- clean Si(001)-(2×1) under +1.5% biaxial strain, neutral N atom on Si's site, lateral cell area of 2.44 nm²: RPBE//r2SCAN+rVV10 (remark: r2SCAN+rVV10 missed its lab check; includes a rearrangement of the surface; the dopant has lost some of that site's bonds) segregation energy from layer 9 to layer 2, negative if favorable -1.02 eV
- substitutional Sn on an Ga site near the amorphous Al2O3/amorphous InGa3Zn2O8 interface, layer: amorphous InGa3Zn2O8, distance from interface 1: 0.7 Å, bonded atoms: 4 O: HSE (remark: one site in one model; a metastable level; the glass itself may hold the carrier; includes a wider rearrangement of the stack; not converged with the cell's size; this method missed its lab check) Fermi level above the amorphous InGa3Zn2O8 VBM at which charge states 0 and -1 have equal formation energy 2.28 eV, depth of the (0/-1) defect level below the conduction band edge of amorphous InGa3Zn2O8 0.58 eV, Fermi level above the amorphous Al2O3 VBM at which charge states 0 and -1 have equal formation energy 2.03 eV, depth of the (0/-1) defect level below the conduction band edge of amorphous Al2O3 3.41 eV
- atomic H adsorbed on Co/Si-terminated CoSi(100) precovered with 1.9 (Cp) per nm², lateral cell area: 1.56 nm²: RPBE//rev-vdW-DF2 (remark: the same calculation in rev-vdW-DF2 missed its lab check on clean surfaces) formation energy referenced to gas-phase H2 -0.11 eV
- wurtzite AlN alloyed with Zn and Si at 16.7% and 16.7% of the cation sites, respectively, (0001) epitaxial film, 0% biaxial strain, alloy modeled by one Al32Zn8Si8N48 SQS, polarization reversal of 48 formula units along the lowest path found without constraints: HSE06 on r2SCAN+rVV10 geometries (remark: not checked against measurements) switching barrier Eb 90.6 meV per formula unit
- galena (PbS) (Fm-3m), Au on Pb's site: r2SCAN+rVV10 with HSE06 band edges + a hydrogenic model with r2SCAN's band mass (remark: spin-orbit coupling matters here, and is left out; less sure for a partly filled d or f shell; this method missed its lab check) (1-/0) level relative to the valence band maximum 0.00 eV, (1-/0) level's depth below the conduction band minimum 0.80 eV
- amorphous indium gallium oxide with an atomic In:Ga ratio of 1:1, Ga atom (bonded to 4 O; 3.38 Å from the defect) at an O vacancy holding two H (charge 0; as two H on metals; the missing O was bonded to 3 Ga; nearest metals Ga at 1.6 Å, Ga at 2.1 Å, Ga at 2.4 Å, In at 3.3 Å and Ga at 3.4 Å): HSE06 on r2SCAN geometries (remark: such values missed their lab check; a learned potential made the glass; includes a lasting rearrangement of the glass) ⁷¹Ga NMR quadrupolar coupling parameter C_Q 13.4 MHz
- zinc blende ZnS, Zn-site Ni: DD-RSH-CAM (remark: this method missed its lab check on levels) photoluminescence linewidth at room temperature for recombination of a valence-band hole with the defect in charge state -1 0.29 eV
- Al (aluminum) (#225), silver atoms randomly occupying aluminum lattice sites, concentration of 2.9 per 100 host sites: GGA-PBEsol g(EF), electronic density of states per atom at the Fermi level 0.41 states/(eV atom)
- dissociation of adsorbed CH3CH2OH into adsorbed CH3CH2O and H on Ir(111) with 1.9 preadsorbed Cp ligands per nm², lateral cell area: 1.61 nm²: r2SCAN+rVV10//rev-vdW-DF2 (remark: the same calculation in rev-vdW-DF2 missed its lab check on clean surfaces' barriers; the layer has a lower arrangement that the search missed; any barrier to entering the layer is left out) apparent activation barrier, referenced to the gas-phase reactant -0.17 eV
- V_Ga near the HfO2/(110)-oriented GaAs interface, GaAs side of interface 2, 5.0 Å in, lower GaAs (110) face against HfO2, 4 As first neighbours: HSE (remark: one site in one model; a metastable level; the defect moves or rebonds away from this site; a broken-symmetry spin state; this method missed its lab check) 0/-1 trap level above the GaAs valence band edge 0.27 eV, thermodynamic transition level (0/-1), energy below the conduction band edge of GaAs 0.98 eV, Fermi level above the amorphous HfO2 VBM at which charge states 0 and -1 have equal formation energy 3.44 eV, depth of the (0/-1) defect level below the conduction band edge of amorphous HfO2 2.12 eV
- TiAl (P4/mmm), L10 structure, in shear on (110) along [1-10], other stresses relaxed: RPBE (remark: the same calculation in r2SCAN missed its lab check) ideal shear strength τ_max (first peak of true stress vs. strain) 6.70 GPa
- Si(001)-(2×1) with all other surface sites capped by H, reaction AsHC(CH3)3* → AsH2* + CH2C(CH3)2(g) (β-hydride elimination; the group's β H atom goes to the As atom that bore the alkyl) at the two atoms of one dimer (Si-AsHC(CH3)3 and Si-H), lateral cell area of 2.36 nm²: transition-state theory on rev-vdW-DF2//r2SCAN+rVV10 (remark: not checked against measurements; a lower path may exist; a spin crossing wasn't calculated; a structure isn't fully relaxed; its electronic state is in doubt; the saddle may be that of another motion) log10 of the rate coefficient for crossing the barrier, in s⁻¹, at 400 °C 2.3, log10 of the rate coefficient for crossing the barrier, in s⁻¹, at 600 °C 6.0, log10 of the rate coefficient for crossing the barrier, in s⁻¹, at 800 °C 8.3, log10 of the rate coefficient for crossing the barrier, in s⁻¹, at 1000 °C 9.9
- bare, unpassivated (110) GaAs, F atom (bonded to C; 3.6 Å above the adsorbate-free surface's top heavy atom; one of 3 alike) of intact adsorbed hexafluoroacetylacetone (enol), areal coverage of 0.74 per square nanometer: HSE06 ΔSCF on r2SCAN+rVV10 geometries (remark: not checked against measurements) core-level F 1s binding-energy shift (relative to F bonded to C in gaseous Hhfac, F-C 1.35 Å) -2.21 eV
- 4H-silicon carbide, interstitial Ru, spin-polarized, total moment 1 μB at charge state +1 and 0 μB at charge state 0, not the lowest-energy structure but a metastable one at charge state +1: HSE (remark: one charge is never the lowest (negative U); from an extrapolated curve; such barriers missed their lab check, and real ones can be far lower) classical hole capture barrier at charge 0 from the configuration coordinate diagram 1.24 eV
- amorphous phase of Y2Si2O7, one triplet O2 molecule, at one cell's bottleneck, in a ring of 2 Y, 3 Si and 5 O atoms, centred 1.28 Å from the nearest atom of the undisturbed glass, closest contact O to O 2.30 Å: r2SCAN+rVV10 (remark: a learned potential made the glass; bonds of the glass change; the search can miss sites where the gas takes an electron or reacts; the gas is partly an ion, which semilocal DFT favours; a lower path may be missing) hop length d over the migration barrier 5.1 Å, largest net atomic displacement in the glass network on barrier crossing 0.7 Å, single-hop migration barrier from the shallower site (coarser settings) 1.23 eV, energy barrier for that single jump from its lower-energy side at coarser settings 1.38 eV
- α-quartz silicon dioxide (#154), interstitial F, spin-polarized, total moment 0 μB at charge state +1 and 1 μB at charge state 0, not the lowest-energy structure but a metastable one at charge state +1: HISS (remark: the same atoms are lower as another defect; one vibration describes it poorly; from an extrapolated curve; such values missed their lab check) dimensionless Huang–Rhys coupling constant S for the defect relaxing in charge state +1 from its charge 0 geometry 90
- thermal ALD of NiSi2 on its own Si-terminated (111) surface, Ni(EtCp)2 then SiH3N(CH3)2, doses: 10 Pa for 2 s then 100 Pa for 10 s, with 5 s purges: a mean-field microkinetic model on r2SCAN+rVV10//rev-vdW-DF2 (worse than guessing on published processes) (remark: this model missed its lab check; growth from the precursor alone may be false; the model has no sink for the precursor's carbon, so any that stays limits growth; saturation is unsure, as dense layers rebuild the surface; no growth of NiSi2; that may be false, as this functional puts deposition too far uphill) net growth per cycle (GPC) of Ni at 100 °C 0.080 atoms/nm², net growth per cycle (GPC) of Si at 100 °C 0.11 atoms/nm²
- one C atom on free-standing monolayer 1H-MoS2 with two S vacancies, one in each face and as close as they can be: rev-vdW-DF2 on r2SCAN+rVV10 geometries (remark: r2SCAN+rVV10 missed the one such barrier measured; only between two bound sites, not for getting free; partly strain, at r2SCAN+rVV10's lattice constant) penetration barrier through the sheet from the landing site 0.49 eV
- cubic diamond (carbon), substitutional Al neighboring substitutional B, charge +1, spin 1/2, about Cs symmetry, nucleus: C with 4 C at 1.50 to 1.55 Å, 1.5 Å from the atom with the most spin: r2SCAN on HSE06 geometries (remark: probably depends on the cell's size) local spin population from Voronoi analysis 0.009 electrons
- hydroxylated wurtzite ZnO(10-10) with 3.0 on-top OH, 3.0 μ-OH and 3.0 H2O per square nanometre, N atom (in C6H18HfN3; bonded to 2 C and Hf; one of 3 alike) of the adsorbed product of the step O-H* + Hf(NMe2)4 → O-Hf(NMe2)3* + HNMe2, areal coverage of 0.75 per square nanometer: PBEsol ΔSCF on r2SCAN+rVV10 geometries (remark: its lab check passed, but had no case like this; the product may have lower forms) N 1s binding energy (referenced to the vacuum level of the adsorbate-free surface, calibrated to one measured line) 402.06 eV
- gas-phase silyl group transfer between IrCl(CO)3 and Si2Cl6 producing Ir(SiCl3)(CO)3 and SiCl4: PW6B95-D3(BJ)//ωB97X-D3(BJ) (remark: not checked against measurements) TS enthalpy at 298 K relative to separated reactants (singlet pathway, step 2 of 2) -13.6 kJ/mol
- bare WC(0001), ending in W, ordered monolayer of the thiol C8H18S (R-SH → RS* + ½ H2, R = octyl), 5.47 molecules per nm², 2 per cell: r2SCAN+rVV10 on rev-vdW-DF2 geometries (remark: not checked against measurements) grafting energy per molecule from the vapour onto the ungrafted surface (favourable when negative) -2.84 eV, Φ_bare 5.15 eV
- CH3CH2OH(ads) → CH3CHOH(ads) + H(ads) on acetylacetonate-covered Mo(110) (2.3 ligands/nm²), 1.75 nm² cell, acac: acetylacetonate: RPBE//rev-vdW-DF2 (remark: the layer has a lower arrangement that the search missed; the reactant is unbound in this method, so this means little) ETS − EIS, with the adsorbed reactant as initial state 1.30 eV
- V substituted at the W position in non-crystalline W36Si14N50, averaged over sites: PBEsol on r2SCAN geometries (remark: not checked against measurements; a learned potential made the glass; some hops don't start from their lowest state; some hops differ from the host atom's; sites were chosen for an easy hop of the host's atom) excess activation energy of vacancy-mediated hopping over W's own (hop barrier difference less vacancy binding) -0.13 eV
- HfZrO4 (HZO) (#7), Zr-site La neighboring Hf-site Sc, polar orthorhombic phase, Hf and Zr in alternate (001) planes, charge -1, spin 1/2, about C1 symmetry, nucleus: O with 1 O at 2.09 Å, 1 Sc at 2.09 Å, 1 Zr at 2.09 Å and 1 La at 2.31 Å, with the most spin: HSE (remark: this charge is never the stable one) isotropic ¹⁷O HFCC -62.0 MHz, ¹⁷O dipolar hyperfine coupling T (A∥ = a_iso + 2T) -88.8 MHz, oxygen-17 quadrupole coupling constant (QCC) -9.40 MHz, EFG asymmetry parameter η 0.28, local spin population from Voronoi analysis 0.546 electrons, s contribution to the site's PAW-sphere spin magnetisation 0.011 electrons
- gas-phase protolysis Ti(N(CH3)2)2Cl2 + HI → Ti(N(CH3)2)Cl2I + HN(CH3)2: ωB97M-V//ωB97X-D3(BJ) (remark: this method missed its lab check on transition metals' reaction enthalpies) reaction enthalpy ΔHr (298 K) -35.6 kJ/mol, reaction Gibbs free energy (T = 100 °C, p = 1 bar) -44.6 kJ/mol, reaction Gibbs free energy (T = 200 °C, p = 1 bar) -46.9 kJ/mol, reaction Gibbs free energy (T = 300 °C, p = 1 bar) -49.0 kJ/mol, reaction Gibbs free energy (T = 400 °C, p = 1 bar) -51.0 kJ/mol
- amorphous indium zinc oxide with an atomic In:Zn ratio of 2:1, O atom (bonded to 3 In and 1 Zn; 3.13 Å from the defect) at an O vacancy with one H 3.3 Å away (charge -1; as H on metal; the missing O was bonded to 3 In and 1 Zn; the metals nearest to the vacant site are In at 1.8 Å, In at 1.9 Å, In at 2.0 Å, In at 3.4 Å and In at 3.5 Å): r²SCAN (remark: not checked against measurements; a learned potential made the glass; metals trap two of the electrons, and in HSE06 such forms are almost never as stable as charge +1; without the cell's charged background, about 0.2 eV higher per unit of positive charge; with the core hole its sign may differ) O 1s XPS binding energy shift (initial-state approximation) referenced to the mean of all O sites in the defect-free film 0.30 eV, ΔEB(O 1s, initial state) with respect to the same site in the defect-free cell 0.17 eV
- beta-gallium(III) oxide, O-site C neighboring Ga-site Ge, charge 0, spin 1/2, on the Ga site with 4 O at a mean 1.84 Å and the O site with 3 Ga at a mean 1.87 Å, about C1 symmetry, nucleus: O with 3 Ga at 1.85 to 1.94 Å, 2.75 Å from the atom with the most spin: r2SCAN on HSE06 geometries oxygen-17 quadrupole coupling constant (QCC) 6.23 MHz, local spin population from Voronoi analysis 0.053 electrons
- 4H-SiC slab with SiO2-covered polar surfaces, Si atom (bonded to 1 N at 1.78 Å and 3 C at 1.91 to 1.94 Å; bonded to the added N; 1.3 Å into the 4H-SiC from the interface at the C face (000-1) of 4H-SiC) at a C dangling bond (backed by three Si) with N in place of the C (charge 0; 0.9 Å into the 4H-SiC from the interface at the C face (000-1) of 4H-SiC) in a stack: HSE06 ΔSCF (remark: atoms' shifts narrowly missed their lab check; one small model of the interface; the frozen core made Si's shifts 12% too large in test molecules) ΔEB(Si 2p) relative to the same atom in the defect-free system 0.46 eV
- monoclinic hafnia, Hf-site La neighboring interstitial Cu, spin-polarized, total moment 0 μB at charge state 0 and 1 μB at charge state -1, not the lowest-energy structure but a metastable one at charge state 0: DD-r2SCAN + one-dimensional multiphonon theory with HSE06 coupling (remark: one charge is never the lowest (negative U); from an extrapolated curve; near or past the s-wave limit, so it only shows fast capture; such values missed their lab check badly, and real capture can be far faster) direct non-radiative multiphonon capture cross-section for electrons at room temperature, defect initially in charge state 0 5.9e-14 cm²
- aqueous [Co(C5H7O2)(OH)(H2O)3]⁺, octahedral, singlet, ligand bound by 2 carbonyl O; ligand, in any protonation state: acetylacetonate: ωB97M-V/SMD//B3LYP-D4 with no outer waters Wiberg bond order from Co to the ligand's carbonyl O 0.44, Wiberg bond order of the Co–hydroxide bond 0.59, min. Co–O(aqua) Wiberg bond order (WBO) 0.23, largest Wiberg index between cobalt and any aqua ligand 0.27
- Al3Zr (zirconium trialuminide) (#139), unsupported Ø 0.96 nm nanowire with [110] axial orientation, made, Strukturbericht D0₂₃, 24 atoms per translational repeat, stoichiometry Al18Zr6: PBEsol + non-self-consistent spin-orbit coupling on rescaled r2SCAN geometries (remark: functionals differ widely on its moments) g(EF), electronic density of states per atom at the Fermi level 0.905 states/(eV atom)